Simulation summary

compound; symmetry; functional; calculated VBM–CBM gap [eV]
Mg8HfZr3Pb4; I4/mmm; HISS; 0.00